Computed values

DFT (r2SCAN) gives oxygen interstitial in melt-quenched amorphous InGaZnO4 (270 K/ps) (at a site where it rests at charge 0 as a peroxide ion, with O bonded to Ga at 1.98 Å, Ga at 2.12 Å, and O bonded to In at 2.09 Å, In at 2.22 Å) (remark: a learned potential made the glass; not checked against measurements, and a related check on crystals missed; one site in one model) a (0/−2) level relative to the valence band maximum of 0.15 eV.